Calculations on an F atom (bonded to Mo, and to Ga of the surface; F-Mo 2.10 Å, F-surface Ga 1.95 Å) of intact adsorbed MoF6 on bare GaN(10-10) (coverage 1.01 per nm²) with PBEsol ΔSCF on r2SCAN+rVV10 geometries (remark: its lab check passed, but had no case like this) yield a core-level F 1s binding energy (from the vacuum level of the adsorbate-free surface, calibrated to one measured line) of 690.20 eV. With HSE06 hybrid DFT, we obtain for Ga on In's site next to Ga on In's site in bixbyite In2O3 (Ia-3) (charge +1, spin 1/2, on the In site with 6 O at a mean 2.18 Å and the In site with 6 O at a mean 2.19 Å, about C1 symmetry, nucleus: O with 4 In at 2.13 to 2.27 Å, 2.65 Å from the atom with the most spin) a net p spin on the atom (in its PAW sphere) of 0.071 electrons. With ωB97M-V//ωB97X-D3(BJ), we obtain for the gas-phase formation of AlH(CH3CH2O)(CH3) and CH4 from AlH(CH3)2 and CH3CH2OH by protonolysis a Eckart tunneling factor at the highest transition state (100 °C) of 1, a Eckart tunneling factor at the highest transition state (200 °C) of 1, a Eckart tunneling factor at the highest transition state (300 °C) of 1 and a Eckart tunneling factor at the highest transition state (400 °C) of 1. Calculations on wurtzite ZnO with Ga on 8.33% of the cation sites and compensating vacancies on 4.17% of the cation sites (stress-free, one quasi-random Zn42Ga4O48 cell, uniform polarization reversal through the layered hexagonal structure) with HSE06 on r2SCAN+rVV10 geometries (remark: not checked against measurements) yield a switching barrier of 105.1 meV per formula unit. With HSE06 ΔSCF on r2SCAN+rVV10 geometries, we obtain for an O atom (in C2F3O2; bonded to C, and to Ga of the surface; one of 2 alike) of the adsorbed product of the step OH* + CF3COOH → O2CCF3* + H2O on hydroxylated β-Ga2O3(010), with 5.8 terminal OH and 5.8 bridging OH per nm² (coverage 0.73 per nm²) (remark: its lab check passed, but had no case like this; the product may have lower forms) a core-level O 1s binding energy (from the vacuum level of the adsorbate-free surface, calibrated to one measured line) of 537.54 eV and a core-level O 1s binding-energy shift (relative to the substrate's own line) of 1.78 eV. With HSE06 (partly with r2SCAN force constants) + T-matrix and Boltzmann transport, we obtain for Co in an interstitial position (Co_i) in w-AlN (charge state +1, 2 unpaired electrons, free-carrier scattering neglected, defect concentration 1 × 10²⁰ cm⁻³, directionally averaged) (remark: the same calculation in r2SCAN missed its lab check on dopants that give free carriers; the defect's scattering is probably a little low; leaves out scattering by the defect's spin or reorientation) a lattice thermal conductivity at 200 K of 231 W/(m K), a lattice thermal conductivity at 400 K of 121 W/(m K) and a lattice thermal conductivity at 600 K of 85.0 W/(m K). With optB88-vdW//rev-vdW-DF2, we obtain for the reaction SiCl4* → SiCl3* + Cl* on Si-terminated MnP-type RhSi(011) (axes b < a < c) precovered with 3.8 PF3 per nm² (cell cross-section 1.58 nm^2) (remark: the same calculation in rev-vdW-DF2 missed its lab check on clean surfaces' barriers) an activation barrier from the adsorbed reactant of 1.32 eV, an energy of the transition state relative to the gas-phase reactant of 0.71 eV and an energy of the transition state less that on the clean surface, both relative to the gas of 0.39 eV. With detailed balance with unit sticking on r2SCAN+rVV10//rev-vdW-DF2, we obtain for Al(CH3)F2 on the Al/Ru-terminated (110) surface of RuAl (remark: the same calculation in rev-vdW-DF2 missed its lab check on binding energies; the slab's lower magnetic state isn't used) a log10 of the desorption rate constant in s⁻¹ (200 °C) of -3.1, a log10 of the desorption rate constant in s⁻¹ (300 °C) of 0.5 and a log10 of the desorption rate constant in s⁻¹ (400 °C) of 3.0. Calculations on the reaction Co(iPr-amd)2* → Co(iPr-amd)* + iPr-amd* on Co/Si-terminated CoSi(100) precovered with 1.9 N(CH3)2 per nm² (1.56 nm² cell, iPr-amd: N,N'-diisopropylacetamidinate) with harmonic transition-state theory on optB88-vdW//rev-vdW-DF2 (remark: the same calculation in rev-vdW-DF2 missed its lab check on clean surfaces' barriers; close to its periodic image, so may depend on the cell's size; the barrier may be far too high, as the path may not begin at the reactant's lowest pose; the surface itself rearranges; the layer rearranges into a higher form than its reference, and a lower one may exist; only an estimate, as no saddle converged; may be too fast, as any rise to the separated fragments isn't counted) yield a log10 of the forward rate constant in s⁻¹ (200 °C) of -9.7, a log10 of the forward rate constant in s⁻¹ (300 °C) of -5.7 and a log10 of the forward rate constant in s⁻¹ (400 °C) of -2.9. Calculations on Pt substituting for In (PtIn) in zincblende InP (charge +1, spin 1, about Cs symmetry, nucleus: In with 4 P at 2.55 to 2.60 Å, 4.13 Å from the atom with the most spin, mean of 2 alike) with PBEsol on HSE06 geometries (remark: the ground state is unsure; rough, as it's sensitive to the k-mesh; the isotropic part lacks core polarization) yield an isotropic ¹¹⁵In hyperfine coupling a of 68.4 MHz and an axial ¹¹⁵In hyperfine coupling b (A∥ = a + 2b) of 5.60 MHz. Calculations on the elementary step cyclo[CCH2CHCHCCH2CHCH]* + O* -> cyclo[CCH2CHCHCCHCHCH]* + OH* on the Rh(100) surface with RPBE//rev-vdW-DF2 (remark: a lower path, on which other bonds change too, may exist) yield an activation barrier from the separately adsorbed reactants of 1.07 eV. With HSE06 hybrid DFT, we obtain for the Y–Ti complex (YHf–TiHf) in monoclinic HfO2 (charge 0, spin 1/2, about C1 symmetry, nucleus: O with 1 Ti at 1.87 Å, 1 Hf at 2.13 Å and 1 Y at 2.46 Å, 2.26 Å from the atom with the most spin) (remark: a lower, rearranged state exists) a net p spin on the atom (in its PAW sphere) of 0.240 electrons.